Simulation summary

Task: estimate the r2SCAN0 result for O-site P (PO) in orthorhombic LaGaOS2 [Pbcm] (1 in 8).
Answer: computed highest occupied to lowest unoccupied eigenvalue gap 2.028 eV, total magnetic moment per cell 1 μ_B and maximum site-projected spin moment 0.380 μ_B

Task: estimate the HSE06 result for Mo-site Re (ReMo) in hexagonal TaMoSi [P-62m] (1 in 9).
Answer: electronic density of states near the Fermi level (within about 0.4 eV) 0.222 states/eV per atom

Task: estimate the WC result for the (110) surface of tetragonal Sc5Ag4Al [P4/mmm] (9.6 Å film).
Answer: electronic density of states near the Fermi level (within about 0.2 eV) 1.028 states/eV per atom

Q: What does r2SCAN0 give for Bi substituting for Ti in TiSe2O6 [R3] (1 in 4)?
A: The computed maximum gap around the Fermi energy is 2.629 eV, the computed highest occupied to lowest unoccupied eigenvalue gap is 1.431 eV, the total magnetic moment per cell is 1 μ_B and the maximum site-projected spin moment is 0.138 μ_B.